DFT results

1. tetragonal MgFeAlO4 (space group P4_122, tetragonal), (001)-oriented surface, top layer a half-occupied layer of Mg, then O: r2SCAN+U outward shift δz of outer Mg atoms with respect to mid-slab -0.68 Å